Calculated properties

Task: estimate the ωB97X-D3(BJ) result for gaseous Ge(GeH3)Cl3⁺ (doublet, cation of: trichloro(germyl)germane).
Answer: Hirshfeld charge on the central Ge atom 0.44 e, Hirshfeld charge on the germyl ligand 0.49 e, Hirshfeld charge on each Cl atom 0.03 e, Hirshfeld spin population on the central Ge atom 0.25, Hirshfeld spin population on the germyl ligand 0.41 and Hirshfeld spin population on each Cl atom 0.11

Q: What does ωB97X-D3(BJ) give for gaseous GeH(GeH3) (name: (germyl)hydridogermanium)?
A: The Hirshfeld charge on the central Ge atom is 0.17 e, the Hirshfeld charge on the lone H on the central Ge is -0.09 e and the Hirshfeld charge on the germyl ligand is -0.08 e.